DFT results

[RPA@r²SCAN] BaF2 [P63/mmc]: energy relative to the fluorite structure = 97.28 meV/atom
[PET-OMAD-S (machine-learned potential)] PbF2 [#136]: energy relative to the fluorite structure = 68.62 meV/atom
[sX-LDA] CaF2 [#136] (remark: doubtful: it includes the strain energy of another functional's geometry): energy relative to the fluorite structure = 106.5 meV/atom